1. gas-phase dissociative ionization e⁻ + GeMe4 → GeMe3⁺ + CH3 + 2 e⁻: r²SCAN-D4//ωB97X-D3(BJ) (remark: not checked against measurements) thermochemical threshold at 0 K 9.53 eV
2. elemental silicon-I, manganese in an interstitial position (Mn_i), charge 0, spin 3/2, about C3v symmetry, nucleus: Si with 4 Si at 2.34 to 2.40 Å and 1 Mn at 2.78 Å, 2.78 Å from the atom with the most spin, mean of 3 alike: DD-PBE0 on HSE06 geometries Voronoi spin population of the atom -0.028 electrons
3. •Si≡C3 center with F added close to the interface of SiO2 with (1-100)-oriented 4H-SiC, 0.4 Å deep in the 4H-SiC, measured from interface 2: HSE06 (remark: one site in one model; the site was built around H, so may be tight; a lower structure may be missing; not checked against measurements) ΔE_r for passivation at E_F = (E_c + E_v)/2 of 4H-SiC (atoms exchanged with F2 molecules, negative = exothermic) -4.56 eV, passivation reaction energy (negative if exothermic) from HF, releasing 1/2 H2 (Fermi level at mid-gap of 4H-SiC) -1.66 eV
4. Y- and F-doped o-HfO2 (Pca2₁), Y on 6.25% of cation sites and F on 3.12% of anion sites, 0 GPa, Hf30Y2O62F2 quasirandom supercell, single configuration, single domain, 1-axis on the long axis, 3-axis on the polarization vector as defined from cubic fluorite: PBEsol (remark: not checked against measurements) 33 component of the piezoelectric stress tensor e -1.29 C/m², 31 component of the piezoelectric stress tensor e -1.49 C/m², 32 component of the piezoelectric stress tensor e -1.37 C/m², 15 component of the piezoelectric stress tensor e -0.24 C/m², 24 component of the piezoelectric stress tensor e 0.65 C/m²
5. SiClF* dissociation to SiF* + Cl* on Ni-terminated δ-Ni2Si(100) (cell axes ordered b < a < c): harmonic transition-state theory on r²SCAN+rVV10//rev-vdW-DF2 (remark: the same calculation in rev-vdW-DF2 missed its lab check on barriers) log₁₀ of the forward rate constant k_f (s⁻¹) at 200 °C 10.2, log₁₀ of the forward rate constant k_f (s⁻¹) at 300 °C 10.6, log₁₀ of the forward rate constant k_f (s⁻¹) at 400 °C 10.9, log10 k_b (s⁻¹ per site, unit coverages) at 300 °C 11.3
6. the gas-phase reaction SiMe3Et → SiHMe3 + C2H4: ωB97M(2)//PBE0-D3(BJ) (remark: not checked against measurements) one-step activation enthalpy at 298 K 384.2 kJ mol⁻¹
7. the aqueous cleavage of the Si-C bond of SiF3-CH3 (a cluster model of a low-k organosilicate) by HF2⁻, 1 further explicit water, etchant at 1 mol/L, associative path: ωB97M-V/SMD//B3LYP-D4 (remark: this method missed its lab check; with so few waters the separated reactants lie too high, so the etchant seems too reactive) ΔE_el(separated reactants → reactant complex) -16.8 kJ mol⁻¹, electronic energy change from the isolated reactants to the first TS (silicon–fluorine bond formation and hydrogen transfer) -17.9 kJ mol⁻¹, electronic energy of the adduct intermediate relative to the separated reactants -52.7 kJ mol⁻¹, electronic energy of the second transition state relative to the separated reactants (Si-F forms, Si-C breaks and 2 H transfers) 58.8 kJ/mol, electronic energy ΔE of the product complex referenced to the free reactants -168.9 kJ mol⁻¹
8. two-atom system of uncharged Fe and Pd in free space, lowest-lying state found, measured from the free-atom dissociation limit: scalar-relativistic Hartree-Fock (remark: not checked against measurements) interaction energy at a separation of 1.3 Å 34.25 eV, interaction energy at a separation of 1.4 Å 22.92 eV, interaction energy at a separation of 1.5 Å 14.77 eV, interaction energy at a separation of 1.6 Å 9.300 eV, interaction energy at a separation of 1.8 Å 3.389 eV, interaction energy at a separation of 2 Å 0.897 eV
9. β-Si3N4 (0001) surface without adsorbates, Hf atom (bonded to 4 Cl, and to 3 N of the surface) of intact adsorbed HfCl4, at a coverage of 0.67/nm²: r²SCAN ΔSCF on r²SCAN+rVV10 geometries (remark: its lab check passed, but had no case like this; the surface is metastable, as it has a lower form; partly dissociated, with a bond stretched by over 18%; its calibration, in a metal, may not carry over; less sure, as electrons probably drifted into a level that the hole pulls down; less sure for a transition metal in a compound) binding energy E_b of the hafnium 4f7/2 level with respect to the vacuum level of the surface without adsorbates (calibrated to one measured line) 22.54 eV
10. otherwise H-covered Si(001)-2×1, with its top three layers of Ge, reaction Cl* + H* → HCl(g) (recombinative desorption) with one atom from each of two neighbouring top atoms that aren't dimerised (GeH-Cl and GeH-H), 2.36 nm² surface cell: HSE06-D3(BJ)//r²SCAN+rVV10 (remark: not checked against measurements) reaction energy ΔE_r to the isolated products 0.52 eV, ΔE_rxn (adsorbed products, before desorption) 0.33 eV, desorption energy of the gaseous product 0.19 eV
11. low quartz (silicon(IV) oxide), vacancy–hydrogen defect pair (Vac_Si–H_i), charge -3, C1 symmetry, local vibrational mode: the 2nd highest of 3, a bend or wag of H across its bond to O: RPBE at r²SCAN's lattice (remark: may depend on the cell's size and k-points; may lie within the host's longitudinal optical band) harmonic wavenumber ν̃ 1234 1/cm
12. atomic O adsorbed on bare WC(0001), ending in W, surface coverage 1.14 /nm²: r²SCAN+rVV10 shortest bond from adsorbate O to surface W 2.05 Å